First-principles data

Q: What does r2SCAN give for Rb3LuBr6 (No. 148)?
A: The highest zone-centre vibration of the computed cell is 167.6 cm⁻¹.

Q: What does PBEsol give for AlGaSb2 (P-4m2)?
A: The highest zone-centre vibration of the computed cell is 324.9 cm⁻¹ and the energy of mixing from GaSb and AlSb in the F-43m structure is 4.020 meV/atom.

Q: What does BLYP give for tricopper arsenide (No. 221)?
A: The highest zone-centre vibration of the computed cell is 317.9 cm⁻¹.

Q: What does r2SCAN give for In2AlGaP2Sb2 (No. 6)?
A: The highest zone-centre vibration of the computed cell is 362.2 cm⁻¹ and the energy of mixing from InGaPSb and InAlPSb in the Pm structure is 0.339 meV/atom.

Q: What does r2SCAN give for MgCdSeS (No. 25)?
A: The highest zone-centre vibration of the computed cell is 275.9 cm⁻¹ and the energy of mixing from MgCdS2 and MgCdSe2 in the Pmmn structure is 18.30 meV/atom.

Task: estimate the EAM (force field) result for TiAl3Co4 (No. 229).
Answer: highest zone-centre vibration of the computed cell 339.2 cm⁻¹ and energy of mixing from TiCo and AlCo in the Pm-3m structure 9.200 meV/atom

Q: What does PET-OMat-S (machine-learned potential) give for cadmium telluride (No. 8)?
A: The highest zone-centre vibration of the computed cell is 141.9 cm⁻¹.

Task: estimate the r2SCAN result for MnHfF6 (P-1).
Answer: highest zone-centre vibration of the computed cell 652.1 cm⁻¹ and largest spin moment on one atom 4.450 μB

Task: estimate the PBEsol result for HgMg3S2Te2 (No. 8) (keeping the HgMn3S2Te2 lattice).
Answer: highest zone-centre vibration of the computed cell 415.1 cm⁻¹

Task: estimate the PET-OMat-S (machine-learned potential) result for Ca2Rh3Zn (No. 166).
Answer: highest zone-centre vibration of the computed cell 248.2 cm⁻¹

Q: What does HSE06 give for Na3Ir3SeS5 (No. 8)?
A: The highest zone-centre vibration of the computed cell is 363.1 cm⁻¹ and the energy of mixing from NaIrS2 and NaIrSe2 in the R-3m structure is 6.597 meV/atom.

Task: estimate the PBEsol result for W2Se5O (No. 139).
Answer: highest zone-centre vibration of the computed cell 581.4 cm⁻¹

Q: What does BLYP give for Cu4SeO (No. 215)?
A: The highest zone-centre vibration of the computed cell is 550.3 cm⁻¹.

Q: What does r2SCAN+D3(BJ) give for Ba4Sr2ZrO8 (I4/mmm)?
A: The highest zone-centre vibration of the computed cell is 558.2 cm⁻¹ and the energy of mixing from Sr6ZrO8 and Ba6ZrO8 in the Fm-3m structure is 33.41 meV/atom.

Q: What does PET-OMAD-S (machine-learned potential) give for Pt3RhCu2Al6 (No. 107)?
A: The highest zone-centre vibration of the computed cell is 341.0 cm⁻¹.

Q: What does PET-OMat-S (machine-learned potential) give for Mg4Mn4SnSi2Ge (No. 107)?
A: The highest zone-centre vibration of the computed cell is 338.7 cm⁻¹ and the energy of mixing from Mg4Mn4Si3Ge and Mg4Mn4Sn3Ge in the I4mm structure is 21.00 meV/atom.